crystal; system; method; remark; Fermi contact term for ⁶⁹Ga [MHz]; b(⁶⁹Ga) (axial hf term, A∥ = a + 2b) [MHz]
wurtzite gallium nitride; substitutional Mn on the Ga site adjacent to substitutional Li on the Ga site (Mn(Ga)–Li(Ga)), charge 0, spin 1, about Cs symmetry, nucleus: Ga with 4 N at 1.92 to 2.03 Å, 3.19 Å from the atom with the most spin, mean of 2 alike; r2SCAN on HSE06 geometries; "the isotropic part lacks core polarization; in a test radical the isotropic part was over 25% off the all-electron value"; 28.7; 2.24